compound, space group, case, method, result
Al2CuAg2, "I4mm, #107", -, r2SCAN, electronic density of states near the Fermi level (within about 0.2 eV) 0.290 states/eV per atom
Cr5Ni3, Cmmm, -, PBEsol, electronic density of states near the Fermi level (within about 0.2 eV) 1.016 states/eV per atom; Voigt–Reuss–Hill shear modulus 97.31 GPa; Young's modulus (Voigt–Reuss–Hill average) 260.2 GPa; Poisson's ratio ν_H in the Hill approximation 0.337; isotropic aggregate V_P 6.879 km s⁻¹; polycrystalline transverse sound velocity 3.410 km s⁻¹
Cs2Rh2NiS4, Cmcm, -, HSE06, net magnetic moment μ 0.22 μB/atom
C6H7ClO3, P1, -, HSE06+D3, theoretical density 1.672 g/cm3; average distance from each atom to its closest neighbor 1.187 Å; cell length a 5.484 Å; b-axis length 5.524 Å; unit-cell parameter c 6.112 Å; average Cl-site bond length (first coordination sphere) 1.761 Å
Ca2CoCuN2, Pmmm, -, HSE06, net magnetic moment μ 0.00 μB/atom
Rh8HfCd3, "P3m1, #156", -, BLYP, theoretical energy gap 0.00 eV
CaIr2Ga2, P4/mbm, -, r2SCAN, V/N 16.2 A^3/atom
Sn2CuAg2, "I4mm, #107", -, vdW-DF-C09, electronic density of states near the Fermi level (within about 0.2 eV) 0.342 states/eV per atom
ordered Ba0.5Ca0.5HgAs, "P-3m1, #164", -, PBEsol, V/N 26.2 A^3/atom
Au3AsSe4, "P-43m, #215", -, r2SCAN, E_f 0.08 eV atom⁻¹
Ca2CuGa3Al4, P-4m2, -, r2SCAN, single-crystal elastic constant C33 153.7 GPa; single-crystal elastic constant C44 32.86 GPa; Poisson's ratio ν_H in the Hill approximation 0.264; isotropic aggregate V_P 5.501 km s⁻¹; polycrystalline transverse sound velocity 3.114 km s⁻¹; Debye temperature from elastic wave velocities 385.1 K
IrSe2, "R-3m, #166", -, LDA, average v_F 3.329 10⁵ m/s
AgIr2Mg6, "P-3m1, #164", -, HSE06, theoretical energy gap 0.00 eV
Na2Li4UO6, P-3m1, -, GAM, directional harmonic mean hole mass ⟨1/m_h*⟩⁻¹ 3.736 m_0
BiAlO3, "C2/m, #12", -, HSE06+BSE, median of the optical transition energies 6.430 eV
V6MnCo, Cmmm, +1.5% biaxial strain in the (010) plane, PBEsol, V/N 12.2 A^3/atom